Simulation summary

interstitial O close to the interfaces between SiO₂ and both polar basal faces of 4H-SiC (model 3) (0.3 Å into the 4H-SiC from interface 1, the Si face, (0001), of 4H-SiC against SiO2, bonded to 2 Si at charge 0, bonded to 2 Si at charge -2) was studied in HISS (remark: one site in one model; shallow levels aren't counted; the defect moves or rebonds away from this site; its depth differs with its charge), where its trap charge state in equilibrium with EF at Ev of 4H-SiC equals 0.00 e and its most stable charge state when EF lies at the CBM of 4H-SiC equals -2 e.
a near-interfacial C_i defect in the Al₂O₃-on-4H-SiC(0001) structure (1.7 Å into the amorphous Al2O3 from interface 2, the C face, (000-1), of 4H-SiC against Al2O3, bonded to 1 Al + 2 O at charge 0, bonded to 2 Al + 1 O at charge -4) was studied in TASK (remark: one site in one model; shallow levels aren't counted; includes a wider rearrangement of the stack; its rebonding leaves an atom further out short of a bond; involves a charge that breaks a bond of the interface's own; the defect moves or rebonds away from this site), where its trap charge state in equilibrium with EF at Ev of 4H-SiC equals 0.00 e and its most stable charge state when EF lies at the CBM of 4H-SiC equals -4 e.